Simulation summary

| compound | system | theory | remark | core-level Al 2p binding-energy shift (relative to the same atom without the defect) [eV] | initial-state part of the Al 2p shift (relative to the same atom without the defect) [eV] | final-state (screening) part of the Al 2p shift (relative to the same atom without the defect) [eV] |
|---|---|---|---|---|---|---|
| Al2O3/GaN(0001) stack | Al atom (bonded to 1 H at 1.66 Å and 5 O at 1.80 to 2.01 Å; bonded to the added H; 3.6 Å into the amorphous Al2O3 from the interface at the N face (000-1) of GaN) at interstitial H (charge -1; 3.2 Å into the amorphous Al2O3 from the interface at the N face (000-1) of GaN) in a stack | PBEsol ΔSCF on HSE06 geometries | atoms' shifts narrowly missed their lab check; one small model of the interface; the glass has partly ordered; includes a wider rearrangement of the stack; the frozen core made Al's shifts 12% off in test molecules | -0.88 | -0.68 | -0.20 |